Calculated properties

## (20-1)-oriented monoclinic Cs<sub>2</sub>HgSiTe<sub>4</sub> surface (space group C2/c)
r²SCAN+rVV10 results
surface energy: 0.3 J/m2

## KGeB3 (space group Cmcm)
r²SCAN results
formation energy: 0.0 eV/atom

## (10-12)-oriented hexagonal Lu<sub>5</sub>Ir<sub>3</sub> surface (space group P6<sub>3</sub>/mcm)
r²SCAN results
surface energy: 1.2 J/m2

## orthorhombic NaCaTmS<sub>3</sub> (space group Imm2)
HSE results
remark: 4f levels left out
calculated band gap: 3.0 eV

## orthorhombic ordered Sc<sub>0.5</sub>Al<sub>0.5</sub>N (space group Pna2<sub>1</sub>)
r²SCAN, for one domain at 0 K results
size of the longitudinal piezoelectric coefficient d along c: 47.5 pC/N

## tetragonal NaBaMgGaSe<sub>4</sub> (space group I-4)
r²SCAN results
formation energy: -1.5 eV/atom

## tetragonal Li<sub>5</sub>Mg<sub>2</sub>AlP<sub>4</sub> (space group I-42m)
r²SCAN results
electronic permittivity by r2SCAN: 6.35

## tetragonal Ti<sub>2</sub>Nb<sub>2</sub>W<sub>2</sub>Zn (space group I4mm)
DFT-LDA results
magnetic moment: 0.0 μB/atom

## orthorhombic AlGeF<sub>5</sub> (space group P2<sub>1</sub>2<sub>1</sub>2<sub>1</sub>)
TASK results
calculated excess of the least direct gap over the band gap in TASK: 0.00 eV

## tetragonal La<sub>3</sub>Si<sub>6</sub>N<sub>11</sub> (space group P4bm)
r²SCAN results
density: 4.87 g/cm³
energy above competing phases: -29 meV/atom
cohesive energy: 6.15 eV/atom

## tetragonal HfTaCo (space group P4/mbm)
r²SCAN results
volume: 16 Å³/atom

## orthorhombic Sc<sub>3</sub>GeTe<sub>2</sub> (space group Immm)
r²SCAN+rVV10 results
formation energy: -1.3 eV/atom

## (311)-oriented cubic Hf<sub>2</sub>SiN<sub>4</sub> surface (space group Fd-3m)
r²SCAN results
surface energy: 1.5 J/m2

## Cs4GeTe4 (space group P-43n)
HSE results
calculated least direct gap: 2.38 eV

## InGeSiP (space group Pmm2)
r²SCAN+rVV10 results
volume: 23 Å³/atom

## Be2Si2C3 (space group I-4m2)
r²SCAN+rVV10 results
density: 2.99 g/cm³
energy above competing phases: 172 meV/atom
cohesive energy: 5.93 eV/atom

## (001)-oriented tetragonal Ta<sub>3</sub>Tc surface (space group P4/nmm)
r²SCAN results
surface energy: 3.3 J/m2

## trigonal PtGaSe<sub>3</sub> (space group P-3m1)
r²SCAN+rVV10 results
volume: 23 Å³/atom

## cubic Ba<sub>2</sub>CeMnO<sub>6</sub> (space group Fm-3m)
r²SCAN results
magnetic moment: 0.0 μB/atom

## orthorhombic ordered Ba<sub>0.5</sub>Sr<sub>0.5</sub>VO<sub>3</sub> (space group Cmc2<sub>1</sub>)
r²SCAN+U results
density: 5.52 g/cm³
energy above competing phases: 80 meV/atom

## orthorhombic AlAsO<sub>4</sub> (space group Cmmm), temperature: 300
HSE results
lattice thermal conductivity along c at 300 K by the Boltzmann equation in HSE06: 70.75 W/(m K)

## triclinic Cs<sub>4</sub>FeRuO<sub>6</sub> (space group P-1)
r²SCAN+U results
density: 5.15 g/cm³
energy above competing phases: 29 meV/atom

## (211)-oriented tetragonal Ta<sub>2</sub>MnB<sub>2</sub> surface (space group P4/mbm)
r²SCAN results
work function: 4.2 eV

## cubic Li<sub>2</sub>CuSb (space group F-43m), temperature: 300
Boltzmann equation in r²SCAN results
mean lattice thermal conductivity at 300 K by the Boltzmann equation in r2SCAN: 3.90 W/(m K)
lattice thermal conductivity in its worst direction at 300 K by the Boltzmann equation in r2SCAN: 3.90 W/(m K)
ratio of the best direction's lattice thermal conductivity to the worst's at 300 K by the Boltzmann equation in r2SCAN: 1.00
mean width of the phonons, as a share of their frequency, in r2SCAN at 300 K: 3.2 %
share of the lattice thermal conductivity that is tunnelling between modes at 300 K by the Boltzmann equation in r2SCAN: 6.08 %